Computed values

Crystal	Symmetry	System	Theory	Remark	Result
MgAl$_2$Si$_2$	P$\bar{3}$m1, No. 164	r2SCAN-relaxed structure	hybrid DFT (HSE06)	-	(ρ₀λ)_a, constant mean free path 107 ×10⁻¹⁶ Ω m²; c-axis ρ₀λ figure of merit in the constant-mean-free-path approximation 72.2 ×10⁻¹⁶ Ω m²; ρλ product (constant mean free path, from the direction-averaged conductivity) 92.1 ×10⁻¹⁶ Ω m²
YNiIn	P$\bar{6}$2m, No. 189	r2SCAN-relaxed structure	DFT (PBEsol)	-	(ρ₀λ)_a, constant mean free path 18.9 ×10⁻¹⁶ Ω m²; c-axis ρ₀λ figure of merit in the constant-mean-free-path approximation 9.30 ×10⁻¹⁶ Ω m²; ρλ product (constant mean free path, from the direction-averaged conductivity) 14.1 ×10⁻¹⁶ Ω m²
Mg$_2$Cu	Fddd, No. 70	cell axes in order of increasing length a, b, c	DFT (r2SCAN)	not checked against measurements	(ρ₀λ)_a, constant mean free path 12.0 ×10⁻¹⁶ Ω m²; ρ₀λ product along b (constant mean free path approximation) 13.9 ×10⁻¹⁶ Ω m²; c-axis ρ₀λ figure of merit in the constant-mean-free-path approximation 17.1 ×10⁻¹⁶ Ω m²; (ρ₀λ)_avg, average over transport directions, constant mean free path 14.1 ×10⁻¹⁶ Ω m²
D022 Al$_3$Nb	I4/mmm, No. 139	Al3Ti-type structure	DFT (PBEsol)	not checked against measurements	(ρ₀λ)_a, constant mean free path 80.0 ×10⁻¹⁶ Ω m²; c-axis ρ₀λ figure of merit in the constant-mean-free-path approximation 57.0 ×10⁻¹⁶ Ω m²; (ρ₀λ)_avg, average over transport directions, constant mean free path 70.5 ×10⁻¹⁶ Ω m²
AuBe5	F-43m	r2SCAN structure	hybrid DFT (HSE06)	-	product of bulk resistivity and electron mean free path, ρ₀λ, for constant mean free path 13.4 ×10⁻¹⁶ Ω m²
Ag2ScAl	Fm-3m	-	RPBE	not checked against measurements	product of bulk resistivity and electron mean free path, ρ₀λ, for constant mean free path 14.3 ×10⁻¹⁶ Ω m²
CaZn2Al2	I4/mmm	-	hybrid DFT (HSE06)	not checked against measurements	(ρ₀λ)_a, constant mean free path 11.3 ×10⁻¹⁶ Ω m²; c-axis ρ₀λ figure of merit in the constant-mean-free-path approximation 12.5 ×10⁻¹⁶ Ω m²; (ρ₀λ)_avg, average over transport directions, constant mean free path 11.7 ×10⁻¹⁶ Ω m²
α-Ti$_3$SiC$_2$	-	-	LAK	not checked against measurements	(ρ₀λ)_a, constant mean free path 15.3 ×10⁻¹⁶ Ω m²; c-axis ρ₀λ figure of merit in the constant-mean-free-path approximation 14.0 ×10⁻¹⁶ Ω m²; (ρ₀λ)_avg, average over transport directions, constant mean free path 14.8 ×10⁻¹⁶ Ω m²
LaIrSi	P2$_1$3, No. 198	r2SCAN-relaxed structure	r2SCAN+SOC	-	product of bulk resistivity and electron mean free path, ρ₀λ, for constant mean free path 37.1 ×10⁻¹⁶ Ω m²
hexagonal VB$_2$	-	-	r2SCAN+SOC	not checked against measurements	(ρ₀λ)_a, constant mean free path 7.96 ×10⁻¹⁶ Ω m²; c-axis ρ₀λ figure of merit in the constant-mean-free-path approximation 6.17 ×10⁻¹⁶ Ω m²; (ρ₀λ)_avg, average over transport directions, constant mean free path 7.26 ×10⁻¹⁶ Ω m²
BaRu$_2$Ge$_2$	Fddd, No. 70	crystal structure from r²SCAN, cell edges a, b, c in order of increasing length	r2SCAN+SOC	-	(ρ₀λ)_a, constant mean free path 55.1 ×10⁻¹⁶ Ω m²; ρ₀λ product along b (constant mean free path approximation) 37.2 ×10⁻¹⁶ Ω m²; c-axis ρ₀λ figure of merit in the constant-mean-free-path approximation 94.0 ×10⁻¹⁶ Ω m²; ρλ product (constant mean free path, from the direction-averaged conductivity) 53.9 ×10⁻¹⁶ Ω m²
YPt2Si2	P4/nmm	r2SCAN structure	hybrid DFT (HSE06)	-	(ρ₀λ)_a, constant mean free path 10.3 ×10⁻¹⁶ Ω m²; c-axis ρ₀λ figure of merit in the constant-mean-free-path approximation 19.8 ×10⁻¹⁶ Ω m²; ρλ product (constant mean free path, from the direction-averaged conductivity) 12.3 ×10⁻¹⁶ Ω m²
Nb$_5$Ge$_3$B	P6$_3$/mcm, No. 193	r2SCAN-relaxed structure	DFT (PBEsol)	-	(ρ₀λ)_a, constant mean free path 17.8 ×10⁻¹⁶ Ω m²; c-axis ρ₀λ figure of merit in the constant-mean-free-path approximation 13.1 ×10⁻¹⁶ Ω m²; ρλ product (constant mean free path, from the direction-averaged conductivity) 15.9 ×10⁻¹⁶ Ω m²
LaMg$_2$Cu$_9$	P6$_3$/mmc, No. 194	r2SCAN-relaxed structure	DFT (r2SCAN)	-	(ρ₀λ)_a, constant mean free path 21.9 ×10⁻¹⁶ Ω m²; c-axis ρ₀λ figure of merit in the constant-mean-free-path approximation 11.3 ×10⁻¹⁶ Ω m²; ρλ product (constant mean free path, from the direction-averaged conductivity) 16.7 ×10⁻¹⁶ Ω m²
LaIrIn$_5$	P4/mmm, No. 123	r2SCAN-relaxed structure	LAK	-	(ρ₀λ)_a, constant mean free path 16.6 ×10⁻¹⁶ Ω m²; c-axis ρ₀λ figure of merit in the constant-mean-free-path approximation 26.2 ×10⁻¹⁶ Ω m²; ρλ product (constant mean free path, from the direction-averaged conductivity) 18.9 ×10⁻¹⁶ Ω m²
YCI	C2/m	r2SCAN structure, axes b < a < c	LAK	without dispersion, so weakly bound layers or chains may lie too far apart	ρλ product (constant mean free path, from the direction-averaged conductivity) 36.4 ×10⁻¹⁶ Ω m²
1T-TiSe$_2$	-	r2SCAN-relaxed structure	DFT (PBEsol)	without dispersion, so weakly bound layers or chains may lie too far apart; it has a gap, or nearly one, in some functional, so may be no metal; the lattice has imaginary phonons at 295 K in one or more functionals	(ρ₀λ)_a, constant mean free path 38.0 ×10⁻¹⁶ Ω m²; c-axis ρ₀λ figure of merit in the constant-mean-free-path approximation 227 ×10⁻¹⁶ Ω m²; ρλ product (constant mean free path, from the direction-averaged conductivity) 52.6 ×10⁻¹⁶ Ω m²
NaBa$_2$O	Cmme, No. 67	geometry optimized at the r²SCAN level, axis convention a < c < b	hybrid DFT (HSE06)	without dispersion, so weakly bound layers or chains may lie too far apart	(ρ₀λ)_a, constant mean free path 39.1 ×10⁻¹⁶ Ω m²; ρ₀λ product along b (constant mean free path approximation) 33.0 ×10⁻¹⁶ Ω m²; c-axis ρ₀λ figure of merit in the constant-mean-free-path approximation 47.9 ×10⁻¹⁶ Ω m²; ρλ product (constant mean free path, from the direction-averaged conductivity) 39.1 ×10⁻¹⁶ Ω m²
cubic CsAuCl$_3$	-	r2SCAN-relaxed structure	DFT (PBEsol)	without dispersion, so weakly bound layers or chains may lie too far apart	product of bulk resistivity and electron mean free path, ρ₀λ, for constant mean free path 30.4 ×10⁻¹⁶ Ω m²
Al$_3$Ir	P6$_3$/mmc, No. 194	-	hybrid DFT (HSE06)	not checked against measurements; the lattice has imaginary phonons at 295 K in one or more functionals	(ρ₀λ)_a, constant mean free path 35.5 ×10⁻¹⁶ Ω m²; c-axis ρ₀λ figure of merit in the constant-mean-free-path approximation 20.9 ×10⁻¹⁶ Ω m²; (ρ₀λ)_avg, average over transport directions, constant mean free path 28.8 ×10⁻¹⁶ Ω m²
PtTl2	I4/mcm	r2SCAN structure	DFT (PBEsol)	-	(ρ₀λ)_a, constant mean free path 14.2 ×10⁻¹⁶ Ω m²; c-axis ρ₀λ figure of merit in the constant-mean-free-path approximation 21.2 ×10⁻¹⁶ Ω m²; ρλ product (constant mean free path, from the direction-averaged conductivity) 16.0 ×10⁻¹⁶ Ω m²
L21 ScPt$_2$In	-	r2SCAN-relaxed structure	r2SCAN+SOC	the lattice has imaginary phonons at 295 K in one or more functionals	product of bulk resistivity and electron mean free path, ρ₀λ, for constant mean free path 10.1 ×10⁻¹⁶ Ω m²
K$_2$Ni$_{12}$As$_7$	P$\bar{6}$, No. 174	r2SCAN-relaxed structure	DFT (PBEsol)	-	(ρ₀λ)_a, constant mean free path 41.3 ×10⁻¹⁶ Ω m²; c-axis ρ₀λ figure of merit in the constant-mean-free-path approximation 10.5 ×10⁻¹⁶ Ω m²; ρλ product (constant mean free path, from the direction-averaged conductivity) 20.9 ×10⁻¹⁶ Ω m²
CaCu4In	F-43m	r2SCAN structure	DFT (r2SCAN)	-	product of bulk resistivity and electron mean free path, ρ₀λ, for constant mean free path 11.8 ×10⁻¹⁶ Ω m²
ZrCd	P4/nmm, No. 129	r2SCAN-relaxed structure	r2SCAN+SOC	-	(ρ₀λ)_a, constant mean free path 11.2 ×10⁻¹⁶ Ω m²; c-axis ρ₀λ figure of merit in the constant-mean-free-path approximation 22.0 ×10⁻¹⁶ Ω m²; ρλ product (constant mean free path, from the direction-averaged conductivity) 13.4 ×10⁻¹⁶ Ω m²
L12 NbRu$_3$	Pm$\bar{3}$m, No. 221	-	r2SCAN+SOC	not checked against measurements	product of bulk resistivity and electron mean free path, ρ₀λ, for constant mean free path 4.92 ×10⁻¹⁶ Ω m²
orthorhombic Mo$_2$C	-	geometry optimized at the r²SCAN level, axis convention a < c < b	DFT (r2SCAN)	-	(ρ₀λ)_a, constant mean free path 9.60 ×10⁻¹⁶ Ω m²; ρ₀λ product along b (constant mean free path approximation) 13.9 ×10⁻¹⁶ Ω m²; c-axis ρ₀λ figure of merit in the constant-mean-free-path approximation 9.42 ×10⁻¹⁶ Ω m²; ρλ product (constant mean free path, from the direction-averaged conductivity) 10.6 ×10⁻¹⁶ Ω m²
ScPdZn	Cmcm	r2SCAN structure, axes a < c < b	DFT (r2SCAN)	-	(ρ₀λ)_a, constant mean free path 10.3 ×10⁻¹⁶ Ω m²; ρ₀λ product along b (constant mean free path approximation) 13.3 ×10⁻¹⁶ Ω m²; c-axis ρ₀λ figure of merit in the constant-mean-free-path approximation 14.1 ×10⁻¹⁶ Ω m²; ρλ product (constant mean free path, from the direction-averaged conductivity) 12.4 ×10⁻¹⁶ Ω m²
B2 CaCd	-	r2SCAN-relaxed structure	DFT (PBEsol)	-	product of bulk resistivity and electron mean free path, ρ₀λ, for constant mean free path 10.8 ×10⁻¹⁶ Ω m²
BaPd$_2$Sb$_2$	I4/mmm, No. 139	r2SCAN-relaxed structure	r2SCAN+SOC	without dispersion, so weakly bound layers or chains may lie too far apart	(ρ₀λ)_a, constant mean free path 17.9 ×10⁻¹⁶ Ω m²; c-axis ρ₀λ figure of merit in the constant-mean-free-path approximation 13.5 ×10⁻¹⁶ Ω m²; ρλ product (constant mean free path, from the direction-averaged conductivity) 16.1 ×10⁻¹⁶ Ω m²
δ-Ga	R$\bar{3}$m, No. 166	r2SCAN-relaxed structure	hybrid DFT (HSE06)	-	(ρ₀λ)_a, constant mean free path 11.5 ×10⁻¹⁶ Ω m²; c-axis ρ₀λ figure of merit in the constant-mean-free-path approximation 10.2 ×10⁻¹⁶ Ω m²; ρλ product (constant mean free path, from the direction-averaged conductivity) 11.0 ×10⁻¹⁶ Ω m²
Li$_2$Ta$_3$N$_5$	C2/m, No. 12	relaxed using the r2SCAN functional, b the shortest axis and a the longest	DFT (r2SCAN)	-	ρλ product (constant mean free path, from the direction-averaged conductivity) 22.4 ×10⁻¹⁶ Ω m²